Formula & Symmetry & System & Functional & Result \\
\hline
HgZnCuBSe4 & No. 82 & under uniaxial strain of -1% in the [100] direction & HSE06 & lattice constant c 10.60 Å; density 6.474 g/cm³; mean distance to the nearest neighbour 2.241 Å; shortest distance from Se to its first shell of neighbours 2.072 Å; longest distance from Se to its first shell of neighbours 2.072 Å \\
Ga6AlAs6Sb & R3m & -1.5% biaxial strain in the (11-20) plane & r2SCAN & lattice constant c 68.53 Å; density 5.219 g/cm³; mean distance to the nearest neighbour 2.439 Å; shortest distance from Ga to its first shell of neighbours 2.418 Å; longest distance from Ga to its first shell of neighbours 2.613 Å; strain normal to the (11-20) plane 0.862 % \\